Computed values

Formula & Space group & Functional & Remark & Result \\
\hline
Cr3KSe2S3 & C2/m & r2SCAN meta-GGA & - & maximum on-site magnetic moment 2.83 Bohr magnetons; magnetization 0.19 T; E(lowest non-FM order) − E(FM) -43.4 meV per magnetic atom \\
Ga2RhU & Cmcm & r2SCAN meta-GGA & the magnetic order is undecided & maximum on-site magnetic moment 2.06 Bohr magnetons; magnetization 0.00 T; Fermi-level spin polarization magnitude 0.0 %; E(lowest non-FM order) − E(FM) -1 meV per magnetic atom \\